Crystal; System; Functional; Remark; Fermi contact coupling of 69Ga at the atom carrying the most spin, charge state 0 [MHz]
N vacancy near the Si₃N₄/polar-GaN interfaces; 0.8 Å into the GaN from interface 2, the N face, (000-1), of GaN against Si3N4, at a site bonded to 3 Ga + 1 Si; HSE06; "one site in one model; this method missed its lab check"; 665.8